DFT results

formula; space group; functional; largest atomic moment [μB]; magnetisation [T]; size of the spin polarisation at Fermi level [%]; lead of parallel spins over the best other order [meV per magnetic atom]
Ga2FeMn; P4/mmm; r2SCAN; 3.35; 0.00; 0.00; -88